Formula; Case; Functional; Remark; Result
OH-covered SiO2 (101) surface (α-cristobalite model) with 4.9 (Si-O)3Si-OH groups per nm²; etch step (*O)3SiH + H2O(g) → (*O)2SiH(OH) + *OH (H2O breaking the Si-O back bond), periodic surface cell, 1.63 nm² in area; HSE06-D3(BJ)//r2SCAN+rVV10; not checked against measurements; "energy of adsorption before the reaction step (negative if bound) -0.64 eV; ΔE_rxn (separated reactants → product) 0.45 eV; best-site reaction energy, ΔEr, with the separated reactants as the zero of energy -0.06 eV"
Si(100)-(2×1), with one OH and one H on each dimer, and every OH on the same side of the row; reaction O-H* + SiCl4 → O-SiCl3* + HCl (first ligand exchange), 1.18 nm² cell; RPBE//r2SCAN+rVV10; not checked against measurements; "energy change on reactant adsorption (adsorbed minus separated) 0.25 eV; reaction energy from separated reactants to separated products 0.05 eV; ΔE (separated reactants → adsorbed products, before desorption) 0.44 eV; ΔE for desorption of the volatile product -0.39 eV"